Calculated properties

[r2SCAN] BaAg2Al2 [I4/mmm]: energy of formation = -0.22 eV/atom
[r2SCAN] TiFeO4 [I-4m2], substitutional ruthenium impurity at the iron site (Ru_Fe), 1 in 5 (remark: doubtful): lattice constant a = 3.783 Å, lattice constant c = 9.425 Å, mean distance from the doped site to its 6 nearest neighbours = 1.934 Å, change in volume per atom = 2.135 %
[HSE06] BaScCuSe3 [P2_1/m], substitutional antimony impurity at the selenium site (Sb_Se) (next to 1 Cu and 2 Sc), 1 in 12 (remark: doubtful: a missing or small moment may come from starting with too little spin, or none): substitution energy = 3.28 eV
[MACE-MPA-0 (machine-learned potential)] SnSi7Ge8 [Pmm2], neutral silicon-site vacancy (V_Si) (site 3 of 5), 32-atom cell, from the pure elements: defect formation energy = 1.75 eV
[PBEsol] hexagonal C40 titanium disilicide: density of states within about 0.4 eV of the Fermi level = 0.415 states/eV per atom
[r2SCAN] Ta4RhCo [P4/mcc], (101) surface, 3.9 Å film: surface energy = 2.79 J/m2
[PET-OMat-S (machine-learned potential)] BaCaSrFeO6 [I-4]: volume = 14.5 Å³/atom
[r2SCAN] Mg2ScPd (110) [F-43m], 4.7 Å film: mean distance to the nearest neighbour = 2.677 Å, distance between the film's outermost nuclei = 3.245 Å, shortest distance between two atoms = 2.569 Å